First-principles data

| crystal | space group | system | method | remark | result |
|---|---|---|---|---|---|
| SrGa2Se2S2 | Fddd | (001) surface | r2SCAN+rVV10 | may be polar | surface energy σ 1.07 J/m2 |
| B20 RuGe | P213 | (210) surface | r2SCAN+rVV10 | - | surface energy σ 2.11 J/m2 |
| AlLiMo2O8 | P-1 | - | HSE | - | ΔE_f -2.26 eV per atom |
| Pb4S3Se | R-3m | - | r2SCAN+rVV10 | - | average volume per atom 26.9 A^3/atom |